SnHfSiGeO7 [P1, no. 1] was studied in optPBE-vdW, where its formation energy equals -2.6 eV atom⁻¹.
GaAlS2Se [Cm, no. 8] was studied in DFT (r2SCAN), where its formation energy equals -1.0 eV atom⁻¹.
Cu2NiO2 [R-3m, no. 166] was studied in DFT (PBEsol), where its formation energy equals -0.4 eV atom⁻¹.
BaAl4Ge2Si [P4/mmm, no. 123] was studied in PBEsol+D3(BJ) (remark: doubtful: it includes the strain energy of another functional's geometry), where its formation energy equals -0.2 eV atom⁻¹.
ZrTaRh2 [P4/mmm, no. 123] was studied in optB88-vdW, where its formation energy equals -0.6 eV atom⁻¹.
Li4Be4AsP3 [Imm2] was studied in hybrid DFT (HSE06), where its formation energy equals -0.6 eV atom⁻¹.
Within rVV10, TaNbCTe2 [C2/m, no. 12] is found to have a formation energy of -0.4 eV atom⁻¹.
Ti2PdN [R3m, no. 160] was studied in OFR2, where its formation energy equals -1.3 eV atom⁻¹.
LaGeNO2 [Imma, no. 74] was studied in MACE-MPA-0 (machine-learned potential), where its formation energy equals -1.9 eV atom⁻¹.
Within hybrid DFT (HSE06), TiPtAuLi [I-4m2, no. 119] is found to have a formation energy of -0.6 eV atom⁻¹.
Within PET-OMat-S (machine-learned potential), Ruddlesden–Popper Ba3Hf2S7 [I4/mmm, no. 139] is found to have a formation energy of -1.9 eV atom⁻¹.
Within SevenNet-0+D3(BJ) (machine-learned potential), InAlO3 [R3m, no. 160] is found to have a formation energy of -2.4 eV atom⁻¹.
Sc6Bi4SeS [C2/m, no. 12] was studied in DFT (PBEsol), where its formation energy equals -1.0 eV atom⁻¹.
RbK3Na2P2 [P3m1, no. 156] was studied in DFT (r2SCAN), where its formation energy equals -0.4 eV atom⁻¹.
PbRu2O6 [P-31m, no. 162] was studied in SCAN (remark: doubtful: it includes the strain energy of another functional's geometry), where its formation energy equals -1.1 eV atom⁻¹.
Ta3NbAsBi3 [Cm] was studied in PET-OMAD-S (machine-learned potential), where its formation energy equals 0.2 eV atom⁻¹.
Within r²SCAN+SOC, Mo3Ir [P2/m, no. 10] (remark: doubtful: it includes the strain energy of another functional's geometry) is found to have a formation energy of 0.0 eV atom⁻¹.
Ga2Al2PBi3 [P3m1] was studied in DFT (r2SCAN), where its formation energy equals -0.1 eV atom⁻¹.
VPt3Zn2 [P4/mmm, no. 123] was studied in PET-OMat-S (machine-learned potential), where its formation energy equals -0.6 eV atom⁻¹.
Ba3Ca2Bi2O2 [P-4m2, no. 115] was studied in WC (remark: doubtful: it includes the strain energy of another functional's geometry), where its formation energy equals -1.7 eV atom⁻¹.
Within DFT (LDA), KRbCa2AsSb [P4mm, no. 99] (remark: doubtful: it includes the strain energy of another functional's geometry) is found to have a formation energy of -0.9 eV atom⁻¹.
PtNiCuAl3 [P4mm, no. 99] was studied in DFT (r2SCAN), where its formation energy equals -0.6 eV atom⁻¹.
Within DFT (LDA), WPdNi2Ge2 [P4mm] (remark: doubtful: it includes the strain energy of another functional's geometry) is found to have a formation energy of -0.2 eV atom⁻¹.
Sn2Ge2PAs3 [C2, no. 5] was studied in DFT (PBEsol), where its formation energy equals 0.1 eV atom⁻¹.